Calculated properties

compound, space group, functional, V/N [Å³/atom]
LiScSn2, P4/mmm, r²SCAN, 21